Computed values

| Crystal | Space group | Case | Functional | Remark | Result |
|---|---|---|---|---|---|
| a-HfO₂ with 6.7 surface OH sites per nm² | - | band of the symmetric C-H stretch of CH3 bonded to Si (3 modes per cell) at the reacting site after the step O-H* + SiMe3(NMe2) → O-SiMe3* + HNMe2, 1.2 nm² per periodic cell | r²SCAN+rVV10 | such values missed their lab check in r2SCAN+rVV10; one small patch, and a learned potential made the glass; the product may have lower forms | harmonic vibrational frequency (intensity-weighted average) 2999 cm^-1; anharmonic frequency (Morse estimate) 2871 cm^-1; harmonic wavenumber after deuteration (H → D) 2156 cm^-1 |
| sapphire (Al₂O₃) | - | (N_O–Zn_Al) defect complex, charge +1, spin 1/2, about C1 symmetry, nucleus: O with 1 N at 1.42 Å, 1 Zn at 1.97 Å and 2 Al at 1.99 to 2.16 Å, 1.42 Å from the atom with the most spin | r²SCAN on HSE06 geometries | this charge is never the stable one | ¹⁷O quadrupolar coupling constant CQ -12.5 MHz; site spin magnetisation (Voronoi-cell integration) 0.115 electrons |
| amorphous In-Ga-Zn oxide (In:Ga:Zn = 3:2:1) | - | O atom (bonded to 2 In, 1 Ga and 1 Zn; 3.22 Å from the defect) at interstitial H (charge -1; as H on metal; nearest metals Zn at 1.8 Å, In at 1.8 Å, In at 2.7 Å, Zn at 3.3 Å and Zn at 3.3 Å) | HSE06 on r²SCAN geometries | such values missed their lab check; a learned potential made the glass; usually not the lowest form at this charge; the sign means little, as η is near 1 | ¹⁷O NMR quadrupolar coupling parameter C_Q 2.38 MHz |
| clean Rh(111) surface | - | O atom (bonded to C; O-C 1.15 Å; one of 2 alike) of intact adsorbed dicobalt hexacarbonyl tert-butylacetylene, surface concentration Γ = 1.01 nm⁻² | r²SCAN+rVV10 | partly dissociated, with a bond stretched by over 18%; at best metastable, as a reacted form is lower | height relative to the topmost heavy atom of the surface before adsorption 5.0 Å |
| Ti-site co-substituted α-PbO₂-type TiO₂ (2 Ga + 1 W, 16-f.u. cell) | - | lowest-energy configuration found, zero stress | DFT (PBEsol) | the same calculation in r2SCAN+rVV10 missed its lab check; these methods wrongly put other TiO2 phases below rutile; the α-PbO2-type cell's phonons weren't tested | energy difference ΔE relative to the rutile structure -11.9 meV per formula unit |
| HfSi2 | Cmcm | free-standing 0.97 nm thick (010) film, 6 atomic layers, both faces Si-terminated and cut 2.10 Å above the next Hf layer, 300 K, current along [100] | PBEsol on rescaled r²SCAN geometries | not checked against measurements | conductance per unit width in the ballistic limit (Fermi energy shifted by -0.2 eV) 11.5 G₀/nm; conductance per unit width in the ballistic limit (Fermi energy shifted by -0.1 eV) 11.5 G₀/nm; conductance per unit width in the ballistic limit (Fermi energy shifted by +0.1 eV) 10.5 G₀/nm; conductance per unit width in the ballistic limit (Fermi energy shifted by +0.2 eV) 9.10 G₀/nm |
| I-precovered Mo(110) (5.3 I per nm²) with adsorbed Si₂H₆ | - | slab cell with a surface area of 1.12 nm² | optB88-vdW//rev-vdW-DF2 | the same calculation in rev-vdW-DF2 missed its lab check on clean surfaces; an adsorbed state may be short-lived; only a state on top of the layer, and a chemisorbed one may have been missed; it may split as it lands | Ead (negative = bound) -0.39 eV |
| atomic Si adsorbed on Si-terminated C54-TiSi2(111) precovered with 8.8 Si per nm² | - | slab cell with a surface area of 1.82 nm² | rev-vdW-DF2 | this method missed its lab check on clean surfaces; the search may have missed a lower arrangement of the layer | formation energy w.r.t. SiH₄(g) + H₂(g) -0.15 eV |
| AlH₂Cl adsorbed on Al/Cu-terminated θ-CuAl₂(101) | - | - | RPBE//rev-vdW-DF2 | the same calculation in rev-vdW-DF2 missed its lab check | Ead (negative = bound) -1.04 eV; formation energy (reference species: Al(s), HCl(g), H₂(g)) -1.24 eV |
| outward diffusion of S at the Si-terminated NiSi2(111) surface | - | 2.0 S atoms/nm², from its most stable site 2.58 to 5.16 Å deep to that up to 2.58 Å deep | BEEF-vdW on rescaled rev-vdW-DF2 geometries | not checked against measurements; a whole plane shifted sideways, so it may depend on the slab's size; not the effective barrier, as the route passes a lower minimum that would trap the atom | transition-state energy relative to the initial state, excluding zero-point energy 0.43 eV |
| dissociation of Ni(cyclo[CCHCHCHCH])* into Ni* and cyclo[CCHCHCHCH]* on the Al-terminated Ni₂Al₃(101̄1) surface | - | - | harmonic transition-state theory on optB88-vdW//rev-vdW-DF2 | the same calculation in rev-vdW-DF2 missed its lab check on barriers; the saddle is mainly another motion than the bond's breaking | log10 of the rate constant of the forward reaction in s⁻¹ at 200 °C -0.9; log10 of the rate constant of the forward reaction in s⁻¹ at 300 °C 1.7; log10 of the rate constant of the forward reaction in s⁻¹ at 400 °C 3.4; log10 of the backward rate constant in site⁻¹ s⁻¹ at 300 °C and unit coverages 4.1 |
| elementary step Si₃H₈(ads) + Cl(ads) → SiH₃SiH₂SiH₂(ads) + HCl(ads) on tetragonal WSi₂(112) (Si termination) precovered with 8.0 Cl nm⁻² | - | slab cell with a surface area of 1.24 nm² | harmonic transition-state theory on rev-vdW-DF2 | this method missed its lab check on clean surfaces' barriers; the surface itself rearranges; the layer rearranges into a lower form than its reference; the layer has a lower arrangement that the search missed; the barrier may be too high, as the path starts above the reactants' lowest state; the layer rearranges into a higher form than its reference, and a lower one may exist; may include a further rebuilding of the surface | log10 of the forward rate constant in s⁻¹ at 200 °C, per site at unit coverages -8.2; log10 of the forward rate constant in s⁻¹ at 300 °C, per site at unit coverages -4.8; log10 of the forward rate constant in s⁻¹ at 400 °C, per site at unit coverages -2.3; log10 of the backward rate constant in site⁻¹ s⁻¹ at 300 °C and unit coverages 2.7 |
| bare Pt(111) surface | - | ordered monolayer of the thiol C12H23F3S (R-SH → RS* + ½ H2, R = 12,12,12-trifluorododecyl), molecular coverage 3.75 nm⁻², 1 per periodic cell | rev-vdW-DF2 | not checked against measurements | grafting energy per molecule from the vapour onto the ungrafted surface (favourable when negative) -2.63 eV; ΔE_rxn per unit area (vs uncoated surface + gas, negative if exothermic) -9.9 eV/nm²; work function of the bare surface 5.97 eV |
| rutile TiO₂ | - | Mo_Ti defect, net magnetization 2 μB (q = 0), 3 μB (q = -1), metastable geometry for q = 0 | DD-r²SCAN | depends on the cell's size; the host also self-traps holes; such values missed their lab check | vertical luminescence energy for valence-band hole capture, initial defect charge -1 2.02 eV; vertical excitation energy from the VBM to the defect level, initial charge state 0 3.38 eV |
| amorphous indium gallium oxide with an atomic In:Ga ratio of 2:1 | - | O atom (bonded to 2 In and 1 Ga; 3.09 Å from the defect) at interstitial H (charge +1; as a hydroxyl; nearest metals Ga at 2.4 Å, In at 2.6 Å, Ga at 2.9 Å, In at 2.9 Å and In at 3.1 Å) | r2SCAN meta-GGA | such values missed their lab check; a learned potential made the glass | ¹⁷O NMR quadrupolar coupling parameter C_Q 5.19 MHz; quadrupolar asymmetry parameter ηQ 0.33 |
| elementary step CH₂NH₂* → CH₂* + NH₂* on the Al-terminated D0₂₃-ZrAl₃(110) slab | - | - | harmonic transition-state theory on RPBE//rev-vdW-DF2 | - | log10 of the rate constant of the forward reaction in s⁻¹ at 200 °C -1.5; log10 of the rate constant of the forward reaction in s⁻¹ at 300 °C 1.3; log10 of the rate constant of the forward reaction in s⁻¹ at 400 °C 3.3; log10 of the backward rate constant in site⁻¹ s⁻¹ at 300 °C and unit coverages -9.9 |
| Ta₂N | P3̄1m, No. 162 | phosphorus trapped by the tantalum vacancy, P at Ta vacancy, 5 Ta and 1 N neighbours, host N displaced off lattice sites, vacancy formation included, P2 gas and elemental Ta references | r2SCAN meta-GGA | not checked against measurements | E_sol (no ZPE) 1.44 eV; E_sol (with ZPE) 1.48 eV |
| SiO₂(101) (α-cristobalite, 4.9 single silanols/nm²) | - | band of the torsion of OH bonded to Si (mixed with the skeletal bend at C bonded to three C and Ru; one mode per cell) at the reacting site after the step O-H* + Ru(EtCp)(dmpd) → O-Ru(dmpd)* + EtCpH (dmpd = 2,4-dimethylpentadienyl), 1.6 nm² per periodic cell | r²SCAN+rVV10 | such values missed their lab check in r2SCAN+rVV10; the product may have lower forms; less sure, as it couples to atoms that were held | ω_harm 577 cm^-1 |
| short-circuited Ir/o-Hf₀.₅Zr₀.₅O₂/Ir heterostructure (polar Pca2_1 phase, all layers (111)-oriented) | - | 6 cation planes thick, ordered alloy, fcc Ir strained to fit the film, abrupt single-domain model, polarization counted from cubic fluorite, with 1/2 O removed for each outermost cation at its top interface | LDA on r²SCAN+rVV10 geometries | not checked against measurements | polarisation-induced change in mean electron barrier Δφn (both interfaces, up state minus down state) -0.09 eV; energy of the up-polarized state relative to the down-polarized state 0.06 J/m^2 |
| gas-phase protolysis Hf(N(CH3)2)4 + CH3CH(CH3)OH → Hf(CH3CH(CH3)O)(N(CH3)2)3 + HN(CH3)2 | - | - | ωB97X-D3(BJ) | - | length of the new hafnium–oxygen bond in the first reaction product 1.95 Å; MBO of the newly formed Hf–O bond in product 1 1.01; Hirshfeld charge of Hf in the first product 0.72 e; length of the newly formed H–N bond in the second product 1.01 Å; MBO(H–N) for the new bond in the second product 0.98 |
| BeTe | F4̄3m, No. 216 | tensile loading in the [111] direction, uniaxial stress state | r2SCAN meta-GGA | - | initial modulus of elasticity 121 GPa |
| diamond (C) | - | Mo_C defect, charge +1, spin 1/2, about C2v symmetry, nucleus: C with 4 C at 1.50 to 1.56 Å, 2.63 Å from the atom with the most spin, mean of 4 alike | r²SCAN on HSE06 geometries | in a test radical the isotropic part was over 25% off the all-electron value | ¹³C Fermi contact term a 28.7 MHz; ¹³C anisotropic hyperfine parameter b (A∥ = a + 2b) 2.33 MHz |
| atomic Cl adsorbed on Ru(0001) precovered with 15.7 Zn per nm² | - | 1.02 nm² cell | rev-vdW-DF2 | - | minimum bond length from adsorbed-species chlorine to surface zinc 2.52 Å |
| amorphous Al2O3 on amorphous InGaZn4O7 | - | O atom (bonded to 1 H at 0.98 Å and 2 Al at 1.80 to 1.86 Å; bonded to the added H; 3.1 Å into the amorphous Al2O3 from the interface) at an O vacancy with added H (charge +3; 3.7 Å into the amorphous Al2O3 from the interface) in a stack | PBEsol ΔSCF on HSE06 geometries | atoms' shifts narrowly missed their lab check; one small model of the interface; includes a wider rearrangement of the stack; atoms move off their sites; the passivant doesn't stay bonded at the defect; a lower structure may be missing | EB(O 1s, with defect) − EB(O 1s, same atom without defect) 2.62 eV; O 1s chemical shift due to initial-state effects, relative to the same atom in the defect-free system 2.07 eV; final-state component of the O 1s CLS vs. the same atom in the defect-free cell 0.55 eV |